First-principles data

Calculations on PbN3Cl (P21/m) (+1.6% uniaxial strain along [001]) with DFT (PBEsol) yield a min. optical phonon freq. at Γ (imag. as negative) of 33.26 cm^-1, a direction-averaged optical dielectric constant of 5.460 and a long-wavelength index of refraction (isotropic average) of 2.337.
With PET-MAD-S 1.6 (machine-learned potential), we obtain for MgAuZn2 (I4/mmm) a min. optical phonon freq. at Γ (imag. as negative) of 102.2 cm^-1.
With PET-OMat-S (machine-learned potential), we obtain for strontium calcium oxide (SrCaO₂) (R3̄m, No. 166) a min. optical phonon freq. at Γ (imag. as negative) of 130.9 cm^-1, an isotropic average of the lattice thermal conductivity tensor at 300 K of 6.991 W m⁻¹ K⁻¹, a κL perpendicular to c at 300 K of 7.060 W m⁻¹ K⁻¹, a lattice thermal conductivity κL along c at 300 K of 6.851 W m⁻¹ K⁻¹ and a direction-averaged lattice contribution to the thermal conductivity at 300 K with every element isotopically pure of 7.024 W m⁻¹ K⁻¹.
Calculations on BaY2O4 (Fd-3m) with HISS+SOC yield a min. optical phonon freq. at Γ (imag. as negative) of 114.1 cm^-1.
With PET-MAD-S 1.6 (machine-learned potential), we obtain for Cu₄S₃O (I4̄2m, No. 121) (under an applied pressure of 7.5 GPa) a min. optical phonon freq. at Γ (imag. as negative) of 96.84 cm^-1.
With r2SCAN meta-GGA, we obtain for Mg₂STe (P3m1, No. 156) (biaxial ε∥ = +1.5%, (0001) plane) a min. optical phonon freq. at Γ (imag. as negative) of 69.17 cm^-1.
Calculations on In4Ga2As3Sb3 (P3m1) (+0.5% uniaxial strain along [1-100]) with PET-OMat-S (machine-learned potential) yield a min. optical phonon freq. at Γ (imag. as negative) of 23.45 cm^-1.
With BEEF-vdW, we obtain for intermetallic VIr₂Rh (P4/mmm, No. 123) (biaxial ε∥ = -1%, (110) plane) a min. optical phonon freq. at Γ (imag. as negative) of 119.2 cm^-1.
With DFT (PBEsol), we obtain for intermetallic BaYPt₂ (P4/mmm, No. 123) a min. optical phonon freq. at Γ (imag. as negative) of 55.94 cm^-1, an e-ph resistivity at 300 K (I ∥ ab) of 12.30 μΩ·cm, a 300 K lattice-scattering resistivity along c of 21.82 μΩ·cm, an electron-phonon coupling parameter of 0.280 and an average distance an electron travels between collisions at 300 K of 11.56 nm.
With DFT (PBEsol), we obtain for intermetallic VPd₂Au (P4/mmm, No. 123) (+0.75% [100] uniaxial strain) a min. optical phonon freq. at Γ (imag. as negative) of 78.04 cm^-1.
With rVV10, we obtain for Sn3S2Se4 (Cm) (+1% biaxial strain in the (001) plane) a min. optical phonon freq. at Γ (imag. as negative) of 47.25 cm^-1.
With DFT (PBEsol), we obtain for TiFeCoSi (F-43m) (+0.75% biaxial strain in the (001) plane) a min. optical phonon freq. at Γ (imag. as negative) of 236.5 cm^-1.
Calculations on intermetallic BaCdIn₃ (I4̄m2, No. 119) with HSE06 hybrid DFT yield a min. optical phonon freq. at Γ (imag. as negative) of 36.77 cm^-1.
With PET-OMat-S (machine-learned potential), we obtain for MgZr₃Pt₂PdAl₂ (Amm2, No. 38) a min. optical phonon freq. at Γ (imag. as negative) of 94.60 cm^-1.
Calculations on intermetallic Ag₂Cu₃ (R3̄m, No. 166) with DFT (PBEsol) yield a min. optical phonon freq. at Γ (imag. as negative) of 68.39 cm^-1, an e-ph resistivity at 300 K (I ∥ ab) of 3.861 μΩ·cm, a 300 K lattice-scattering resistivity along c of 5.391 μΩ·cm, an electron-phonon coupling parameter of 0.175 and an average distance an electron travels between collisions at 300 K of 24.93 nm.
With r2SCAN meta-GGA, we obtain for MgCu₂SiSe₄ (Pmn2₁, No. 31) (-1.2% [010] uniaxial strain) a min. optical phonon freq. at Γ (imag. as negative) of 45.36 cm^-1, a direction-averaged optical dielectric constant of 7.046 and a long-wavelength index of refraction (isotropic average) of 2.654.
With DFT (PBEsol), we obtain for LaIr2B2N (I4/mmm) a min. optical phonon freq. at Γ (imag. as negative) of 105.7 cm^-1, an e-ph resistivity at 300 K (I ∥ ab) of 17.20 μΩ·cm, a 300 K lattice-scattering resistivity along c of 16.16 μΩ·cm, an electron-phonon coupling parameter of 0.268 and an average distance an electron travels between collisions at 300 K of 14.98 nm.
Calculations on ZnIn₄As₄Se (R3m, No. 160) with DFT (PBEsol) yield a min. optical phonon freq. at Γ (imag. as negative) of 30.10 cm^-1, an isotropic average of the lattice thermal conductivity tensor at 300 K of 8.849 W m⁻¹ K⁻¹, a κL perpendicular to c at 300 K of 9.077 W m⁻¹ K⁻¹ and a direction-averaged lattice contribution to the thermal conductivity at 300 K with every element isotopically pure of 8.904 W m⁻¹ K⁻¹.
Calculations on potassium magnesium antimonide (KMg₄Sb₃) (R3̄m, No. 166) (biaxial ε∥ = +1%, (0001) plane) with MACE-MPA-0+D3(BJ) (machine-learned potential) yield a min. optical phonon freq. at Γ (imag. as negative) of 51.95 cm^-1.
With HISS, we obtain for SrCuSeF (P4/nmm, No. 129) (+1% [110] uniaxial strain) a min. optical phonon freq. at Γ (imag. as negative) of 63.82 cm^-1.
With DFT (PBEsol), we obtain for Rb₂TeBr₄I₂ (C2/m, No. 12) (in the K₂TeBr₄I₂ lattice) a min. optical phonon freq. at Γ (imag. as negative) of 24.80 cm^-1, a direction-averaged optical dielectric constant of 4.934 and a long-wavelength index of refraction (isotropic average) of 2.221.
Calculations on β-KrF₂ (P4₂/mnm, No. 136) with vdW-DF3-opt2 yield a min. optical phonon freq. at Γ (imag. as negative) of 40.49 cm^-1.
With r2SCAN+D3(BJ), we obtain for S (P3₂21, No. 154) (+1.5% [0001] uniaxial strain, lateral dimensions fixed) a min. optical phonon freq. at Γ (imag. as negative) of 21.86 cm^-1.
Calculations on CaGeN (P4/nmm, No. 129) with HISS yield a min. optical phonon freq. at Γ (imag. as negative) of 136.4 cm^-1.
Calculations on GaAl₂As₂Sb (I4̄m2, No. 119) with DFT (PBEsol) yield a min. optical phonon freq. at Γ (imag. as negative) of 63.69 cm^-1.
With DFT (PBEsol), we obtain for Cs2PbClBr5 (I4mm) a min. optical phonon freq. at Γ (imag. as negative) of 22.20 cm^-1.
With SevenNet-0 (machine-learned potential), we obtain for K2PbHfTe4 (P2/m) a min. optical phonon freq. at Γ (imag. as negative) of 26.38 cm^-1.
With PET-MAD-S 1.6 (machine-learned potential), we obtain for strontium platinum phosphide (SrPt₃P) (P4mm, No. 99) a min. optical phonon freq. at Γ (imag. as negative) of 79.38 cm^-1.
Calculations on Zn₂Mg₂SeTe₃ (R3m, No. 160) (-2% [112̄0] uniaxial strain) with DFT (PBEsol) yield a min. optical phonon freq. at Γ (imag. as negative) of 27.02 cm^-1.
Calculations on HfNb₂Si₂C₅ (P3m1, No. 156) with DFT (PBEsol) yield a min. optical phonon freq. at Γ (imag. as negative) of 36.90 cm^-1.
Calculations on Hf₄C₃N (P4/mmm, No. 123) with PET-MAD-S 1.6 (machine-learned potential) yield a min. optical phonon freq. at Γ (imag. as negative) of 98.84 cm^-1.
With rVV10, we obtain for Hf₂ZrSeTe₅ (P3m1, No. 156) (under an applied pressure of 6 GPa) a min. optical phonon freq. at Γ (imag. as negative) of 29.95 cm^-1.